DFT results

crystal	symmetry	functional	result
Sn3Ge4Se4Te3	R3m	GGA-PBEsol	theoretical lowest direct bandgap 0.221 eV
AgCu3Pd2Sn2	R3m	GGA-PBEsol	cell volume per atom 15.3 A^3/atom